{"compound": "amorphous SiO₂ with a surface OH density of 4.1 nm⁻²", "system": "band of the C-C stretch of CH3 bonded to C (mixed with the N-C stretch of CH3 bonded to N; the higher in wavenumber of 2 such; one mode per cell) at the reacting site before the step (O)2Hf(NEtMe)2* + H2O → (O)2Hf(NEtMe)(OH)* + HNEtMe (earlier: Hf(NEtMe)4 binds at O-H and loses NEtMe as HNEtMe, then the grafted group loses NEtMe as HNEtMe to another O-H), slab model with a cell area of 1.5 nm²", "method": "PBEsol", "remark": "not checked against measurements; one small patch, and a learned potential made the glass", "IR intensity per cell from the dynamic dipole normal to the surface [km/mol]": 220}
{"compound": "monoclinic zirconia", "space_group": "P2₁/c", "system": "S_O, charge +1, spin 1/2, on the O site with 3 Zr at a mean 2.09 Å, about C1 symmetry, nucleus: O with 3 Zr at 2.07 to 2.17 Å, 3.03 Å from the atom with the most spin", "method": "HSE06", "remark": "this charge is never the stable one", "smallest-magnitude principal value of the ¹⁷O hyperfine tensor [MHz]": -2.18, "¹⁷O A-tensor eigenvalue of intermediate magnitude [MHz]": -2.25, "oxygen-17 hyperfine interaction tensor eigenvalue farthest from zero [MHz]": -14.0, "core-polarization contribution to the ¹⁷O isotropic hyperfine coupling constant [MHz]": 3.08}